Simulation summary

Crystal	System	Method	Remark	Shortest Co-Ir contact [Å]	Cobalt solute charge by Bader partitioning [e]	Additional expansion perpendicular to the boundary plane vs. the clean boundary [Å]	Magnetic moment of the Co solute [Bohr magnetons]
cobalt at the Σ5 [001](310) symmetrical tilt grain boundary in fcc iridium	replacing Ir, 4.28 solute atoms per nm²	r2SCAN meta-GGA	the solute's site lies off the boundary plane	2.39	0.56	-0.17	1.96